A Ce-for-In substitution (CeIn) in rhombohedral IGZO in R3m (ordered model, q = +1) was studied in PBEsol (remark: its small supercell probably lowers the symmetry), where its cerium–oxygen distance for the 6 closest oxygen neighbors equals 2.26 Å and its radial force constant k<sub>r</sub> between Ce and each of its 6 nearest O neighbours equals 4.9 eV/Å².